At the ωB97M-V/SMD//B3LYP-D4 level, the aqueous-phase H₂SO₅ oxidation of the SiH₂(SiH₃)-SiH₃ cluster model of Si at its Si-Si bond (concerted oxidation pathway, 3 extra explicit waters, 1 mol L⁻¹ pre-associated etchant) (remark: this method missed its lab check) shows a gas-phase electronic part of the Gibbs energy barrier at 25 °C of 131.8 kJ/mol, a continuum solvation part of the Gibbs energy barrier at 25 °C of -45.3 kJ/mol, a zero-point part of the Gibbs energy barrier at 25 °C of 0.6 kJ/mol, a thermal enthalpy part of the Gibbs energy barrier at 25 °C of 2.8 kJ/mol and an entropic (-TΔS) part of the Gibbs energy barrier at 25 °C of 45.2 kJ/mol.
At the ωB97M-V/SMD//B3LYP-D4 level, Si–O bond cleavage in Si(OH)₃-OSiH₃ (a cluster model of SiO₂) by H₂SO₄ in aqueous solution (extra explicit H2O: 3, etchant: 1 mol/L, preassociated, mechanism: associative) (remark: this method missed its lab check) shows a gas-phase electronic part of the Gibbs energy barrier at 25 °C of -22.7 kJ/mol, a continuum solvation part of the Gibbs energy barrier at 25 °C of 18.1 kJ/mol, a zero-point part of the Gibbs energy barrier at 25 °C of 11.6 kJ/mol, a thermal enthalpy part of the Gibbs energy barrier at 25 °C of -2.0 kJ/mol and an entropic (-TΔS) part of the Gibbs energy barrier at 25 °C of 60.8 kJ/mol.
According to ωB97M-V/SMD//B3LYP-D4, the aqueous cleavage of the B-N bond of B(OH)2-NHBH2 (a cluster model of boron nitride) by F⁻ (1 M etchant, 3 more waters treated explicitly, associative channel) (remark: this method missed its lab check) has a gas-phase electronic part of the Gibbs energy barrier at 25 °C of -3.0 kJ/mol, a continuum solvation part of the Gibbs energy barrier at 25 °C of 56.8 kJ/mol, a zero-point part of the Gibbs energy barrier at 25 °C of 3.3 kJ/mol, a thermal enthalpy part of the Gibbs energy barrier at 25 °C of -3.6 kJ/mol and an entropic (-TΔS) part of the Gibbs energy barrier at 25 °C of 60.9 kJ/mol.
According to ωB97M-V/SMD//B3LYP-D4, the aqueous oxidation of the Ge-Si bond of GeH(SiH3)2-SiH3 (a cluster model of SiGe) by H2O2 (3 further explicit waters, etchant at 1 mol/L, one-step oxidation) (remark: this method missed its lab check; ωB97M-V's barriers for Ge and SiGe are far above those from measured etch rates) has a gas-phase electronic part of the Gibbs energy barrier at 25 °C of 81.7 kJ/mol, a continuum solvation part of the Gibbs energy barrier at 25 °C of -2.5 kJ/mol, a zero-point part of the Gibbs energy barrier at 25 °C of -2.2 kJ/mol, a thermal enthalpy part of the Gibbs energy barrier at 25 °C of -2.4 kJ/mol and an entropic (-TΔS) part of the Gibbs energy barrier at 25 °C of 55.1 kJ/mol.
At the ωB97M-V/SMD//B3LYP-D4 level, the reaction of aqueous HF₂⁻ with the arsenic-doped oxide model cluster Si(OH)₃-OAs(OH)₂ that breaks the Si–O bond (1 M etchant, 3 more waters treated explicitly, associative channel) (remark: this method missed its lab check) shows a gas-phase electronic part of the Gibbs energy barrier at 25 °C of -109.0 kJ/mol, a continuum solvation part of the Gibbs energy barrier at 25 °C of 89.2 kJ/mol, a zero-point part of the Gibbs energy barrier at 25 °C of 11.9 kJ/mol, a thermal enthalpy part of the Gibbs energy barrier at 25 °C of -4.3 kJ/mol and an entropic (-TΔS) part of the Gibbs energy barrier at 25 °C of 64.4 kJ/mol.
According to ωB97M-V/SMD//B3LYP-D4, H₂O₂-driven Ga–P bond oxidation involving H₃O⁺ in aqueous medium for a cluster mimicking GaP (Ga(OH)₂(H₂O)-PH₂) (3 more explicit waters, c(etchant) = 1 mol/L, etchant preassembled, oxidation in multiple steps) (remark: this method missed its lab check; probably too high, as this functional overestimates saddles with a long O-O bond; the metal has fewer neighbors than in many solids, so may react far more easily than its film; the metal may hold too few waters; ωB97M-V's barriers on metals are below measured ones) has a gas-phase electronic part of the Gibbs energy barrier at 25 °C of 65.0 kJ/mol, a continuum solvation part of the Gibbs energy barrier at 25 °C of 56.4 kJ/mol, a zero-point part of the Gibbs energy barrier at 25 °C of -11.0 kJ/mol, a thermal enthalpy part of the Gibbs energy barrier at 25 °C of 1.4 kJ/mol and an entropic (-TΔS) part of the Gibbs energy barrier at 25 °C of -2.6 kJ/mol.
At the ωB97M-V/SMD//B3LYP-D4 level, the aqueous cleavage of the Ge-O bond of GeH2(GeH3)-OH (a cluster model of germanium) by HF (3 further explicit waters, etchant at 1 mol/L, associative path) (remark: this method missed its lab check) shows a gas-phase electronic part of the Gibbs energy barrier at 25 °C of 34.7 kJ/mol, a continuum solvation part of the Gibbs energy barrier at 25 °C of -23.2 kJ/mol, a zero-point part of the Gibbs energy barrier at 25 °C of 1.7 kJ/mol, a thermal enthalpy part of the Gibbs energy barrier at 25 °C of -2.1 kJ/mol and an entropic (-TΔS) part of the Gibbs energy barrier at 25 °C of 54.5 kJ/mol.
At the ωB97M-V/SMD//B3LYP-D4 level, the aqueous cleavage of the Si-N bond of Si(OSiH3)2(OH)-NHSiH3 (a cluster model of silicon oxynitride) by H3PO4 (3 further explicit waters, etchant at 1 mol/L, associative path) (remark: this method missed its lab check; ωB97M-V's Si-N barriers are far below those from measured etch rates) shows a gas-phase electronic part of the Gibbs energy barrier at 25 °C of -66.5 kJ/mol, a continuum solvation part of the Gibbs energy barrier at 25 °C of 30.8 kJ/mol, a zero-point part of the Gibbs energy barrier at 25 °C of 14.1 kJ/mol, a thermal enthalpy part of the Gibbs energy barrier at 25 °C of -2.6 kJ/mol and an entropic (-TΔS) part of the Gibbs energy barrier at 25 °C of 63.8 kJ/mol.
According to ωB97M-V/SMD//B3LYP-D4, the aqueous cleavage of the Si-Si bond of Si(SiH3)2(OH)-SiH3 (a cluster model of silicon) by HF (no further explicit waters, etchant at 1 mol/L, direct path with no adduct) (remark: this method missed its lab check) has a gas-phase electronic part of the Gibbs energy barrier at 25 °C of 135.6 kJ/mol, a continuum solvation part of the Gibbs energy barrier at 25 °C of -5.9 kJ/mol, a zero-point part of the Gibbs energy barrier at 25 °C of -1.2 kJ/mol, a thermal enthalpy part of the Gibbs energy barrier at 25 °C of -3.1 kJ/mol and an entropic (-TΔS) part of the Gibbs energy barrier at 25 °C of 35.2 kJ/mol.
According to ωB97M-V/SMD//B3LYP-D4, the aqueous cleavage of the Si-Si bond of SiH2(OH)-SiF3 (a cluster model of silicon) by HF (3 further explicit waters, etchant at 1 mol/L, associative path) (remark: this method missed its lab check) has a gas-phase electronic part of the Gibbs energy barrier at 25 °C of 38.4 kJ/mol, a continuum solvation part of the Gibbs energy barrier at 25 °C of -8.6 kJ/mol, a zero-point part of the Gibbs energy barrier at 25 °C of -2.1 kJ/mol, a thermal enthalpy part of the Gibbs energy barrier at 25 °C of -3.9 kJ/mol and an entropic (-TΔS) part of the Gibbs energy barrier at 25 °C of 7.1 kJ/mol.
According to ωB97M-V/SMD//B3LYP-D4, the aqueous cleavage of the Si-N bond of Si(OSi(OH)3)(OH)2-NHSiH3 (a cluster model of nitride with silica on it) by H3PO4 (1 M etchant, 3 more waters treated explicitly, associative channel) (remark: this method missed its lab check; ωB97M-V's Si-N barriers are far below those from measured etch rates) has a gas-phase electronic part of the Gibbs energy barrier at 25 °C of -122.9 kJ/mol, a continuum solvation part of the Gibbs energy barrier at 25 °C of 69.5 kJ/mol, a zero-point part of the Gibbs energy barrier at 25 °C of 18.9 kJ/mol, a thermal enthalpy part of the Gibbs energy barrier at 25 °C of -6.2 kJ/mol and an entropic (-TΔS) part of the Gibbs energy barrier at 25 °C of 71.2 kJ/mol.
According to ωB97M-V/SMD//B3LYP-D4, the aqueous cleavage of the Si-O bond of Si(OH)2(O⁻)-OSiH3 (a cluster model of SiO2 in an alkali) by HF with H3O⁺ (extra explicit H2O: 3, etchant: 1 mol/L, preassociated, mechanism: associative) (remark: this method missed its lab check) has a gas-phase electronic part of the Gibbs energy barrier at 25 °C of 46.4 kJ/mol, a continuum solvation part of the Gibbs energy barrier at 25 °C of -21.1 kJ/mol, a zero-point part of the Gibbs energy barrier at 25 °C of 2.3 kJ/mol, a thermal enthalpy part of the Gibbs energy barrier at 25 °C of -2.7 kJ/mol and an entropic (-TΔS) part of the Gibbs energy barrier at 25 °C of 7.2 kJ/mol.